compound & symmetry & system & method & calculated VBM–CBM gap [eV] & experiment \\
\hline
NaCrTiS4 & Cm & at 5 GPa & HSE06 hybrid DFT & 0.99 & - \\
ilmenite-type magnesium titanate & - & - & B1WC & 5.19 & band gap = 3.7 eV (298 K) \\
Sr2SeH2 & I4/mmm & - & HSE06 hybrid DFT & 3.12 & - \\
InGa3As3N & Pm & - & DFT (PBEsol) & 0.00 & - \\
AlB2-type lutetium diboride & - & - & HSE06 hybrid DFT & 0.00 & - \\
Sc2In2Y3N7 & R3m & - & HSE06 hybrid DFT & 1.91 & - \\
iron monosilicide & P6/mmm & using the FeGe cell parameters & HISS & 0.00 & FeSi (cubic): band gap = 0.06 eV (approximate, at or below 100 K; gap disappears on warming) \\
MgCdPd3Si & R3m & -1.6% uniaxial strain along [1-100] & HSE06 hybrid DFT & 0.00 & - \\
MgSc2SnO6 & R3 & at 4 GPa & DD-r2SCANH & 6.93 & - \\
OsSi4P4 & P1 & -1.5% uniaxial strain along [010] & HSE06 hybrid DFT & 2.05 & - \\
CaRhN & P4/mmm & - & r2SCAN-L & 0.00 & - \\
Sr2AuAs & R-3m & - & HSE06 hybrid DFT & 0.64 & - \\
potassium bismuthide & P6_3/mmc & using the K3Sb cell parameters & DFT-LDA & 0.15 & - \\
YAlSn & P-6m2 & - & HSE06 hybrid DFT & 0.00 & - \\
ScY2AlN4 & P2/m & - & DFT (PBEsol) & 0.17 & - \\
InGaSb2 & P-4m2 & +1.8% shear, axes [110] and [001] & PBE0 & 0.84 & unstrained Ga0.5In0.5Sb (alloy, F-43m): band gap = 0.34 eV \\